Calculated properties

1. C26H26I2N2S3 (P-1, #2): DSH theoretical E_g (direct) 1.985 eV
2. ScCsTe2O8 (P-3m1, #164), at the lattice parameters of ScCsSe2O8: HSE theoretical band gap 4.86 eV
3. CoPtNi6 (P-6m2): PET-OMat-S (machine-learned potential) modulus of rigidity (Hill average) 78.41 GPa, VRH Young's modulus 208.4 GPa, stiffness matrix element C11 330.5 GPa, stiffness matrix element C12 151.3 GPa, stiffness matrix element C13 129.0 GPa, stiffness matrix element C33 349.2 GPa
4. Na2PtC6N6 (P-31m), +1.5% biaxial strain in the (0001) plane, other dimensions held: SCAN (remark: doubtful) m_h* (harmonic average over directions) 3.874 m_0